a free-standing (110) film of 8 cation layers cut from monoclinic (P21/c) HfO2, at -3% biaxial strain, bare by HSE06 on r2SCAN+rVV10 geometries (remark: not checked against measurements) → surface energy (mean of both faces, relative to the equally strained crystal) 1.66 J/m2, relative energy (unstrained monoclinic P21/c bulk taken as zero) 547.6 meV per cation, relative energy of the identically strained bulk counterpart (unstrained monoclinic P21/c bulk taken as zero) 87.5 meV per cation, magnitude of the vacuum-level offset between the two faces 0.00 eV
cubic-derived (Fm-3m) ZrO2 (111) film with 5 layers of metal ions and vacuum on both sides, in-plane lattice relaxed, with areas as cut, bare, held to its symmetry by LDA on r2SCAN+rVV10 geometries (remark: not checked against measurements; keeps its phase only while its symmetry is held) → surface energy (mean of both faces) 1.04 J/m2, total energy relative to the bulk m-phase (P21/c) 386.3 meV per cation, magnitude of the vacuum-level offset between the two faces 0.00 eV